DFT results

Q: What does PBEsol give for Ta9C5 (R-3m, No. 166)?
A: The mass density is 15.12 g/cc, the signed distance to the hull of all other phases (positive above) is 23 meV/atom and the electronic DOS g(E_F) is 0.29 per eV per atom.

Q: What does r²SCAN+rVV10 give for MoSe2 (P-6m2, No. 187)?
A: The mass density is 6.23 g/cc, the signed distance to the hull of all other phases (positive above) is 26 meV/atom and the cohesive energy is 4.53 eV per atom.
In the lab, MoSe2 (P63/mmc) shows a density of 6.9 g/cm³ and a cohesive energy of 4.55 eV per atom (heats of formation).

Task: estimate the HSE06 result for Ta7AcO19 (P1, No. 1).
Answer: formation energy per atom -3.02 eV per atom

Task: estimate the r²SCAN result for OsSm6O12 (R-3, No. 148).
Answer: formation energy per atom -3.23 eV per atom

Q: What does Meep, on r²SCAN with the gap of HSE06 give for Ti2GeO6 (P42/mnm, No. 136)?
A: The metalens zone efficiency at 532 nm is 51 %.

Task: estimate the r²SCAN result for Al3CsSi (Pnma, No. 62).
Answer: calculated E_gap 0.00 eV

Q: What does Boltzmann equation in r²SCAN give for HgAg2SiTe4 (Pmn21, No. 31)?
A: The off-diagonal fraction κ_OD/κ_L at 300 K (BTE, r2SCAN) is 18.89 %, the κ_L anisotropy (max/min) at 300 K from the r²SCAN phonon BTE is 1.32, the smallest eigenvalue of the κ_L tensor at 300 K (r2SCAN-BTE) is 0.42 W/(m·K), the average relative linewidth ⟨Γ/ω⟩ at 300 K from the r2SCAN phonon Boltzmann equation is 7.07 % and the orientation-averaged phonon thermal conductivity at 300 K from r²SCAN Boltzmann transport calculations is 0.50 W/(m·K).

Q: What does r²SCAN give for TiWIr2Pt2Zn2 (P-4m2) (remark: the magnetic order is undecided)?
A: The total magnetic moment per atom is 0.02 μB/atom.